AgF₄K₂ (P2₁/c, no. 14), (010)-oriented surface, F-terminated, with K beneath by DFT-r2SCAN → surface energy 0.42 J/m2
epsilon-Ag₃Sn (Pmmn, no. 59), (001)-oriented surface, AgSn-terminated, with 2 Ag beneath by DFT-r2SCAN → surface energy 0.68 J/m2
Ba₃N (P6₃/mcm, no. 193), (213̄0)-oriented surface, Ba-terminated, with Ba, Ba and 2 N beneath by r2SCAN+rVV10 → surface energy 0.30 J/m2
O₁₃Sr₅V₃ (P6₃/m, no. 176), (101̄1)-oriented surface, terminated by half a plane of O, with half a plane of Sr, O, half a plane of O and SrVO beneath by DFT-r2SCAN → surface energy 0.69 J/m2
SrSnSiO5 (C2/c), (100) surface, ending in O over O and SrSnSiO by DFT-r2SCAN → surface energy 0.67 J/m2
L12 NiPt₃ (Pm3̄m, no. 221), (111)-oriented surface, NiPt₃-terminated, with NiPt₃ beneath by DFT-r2SCAN → surface energy 1.70 J/m2
N₂SrZr (R3̄m, no. 166), (101̄1)-oriented surface, terminated by half a plane of Sr, with N beneath by DFT-r2SCAN → surface energy 1.26 J/m2
AlK₆Na₃Sb₄ (P6₃/mmc, no. 194), (101̄0)-oriented surface, terminated by 2 Sb, with 2 K beneath by r2SCAN+rVV10 → surface energy 0.58 J/m2